DFT results

Crystal	Theory	C-N bond length within the adsorbate [Å]	N-Si bond length within the adsorbate [Å]	Longest Si-Cl bond length within the adsorbate [Å]
SiCl₃N(CH₃)₂ adsorbed on the (111) facet of CoSi₂ with Si as the terminating layer	rev-vdW-DF2	1.47	1.73	2.06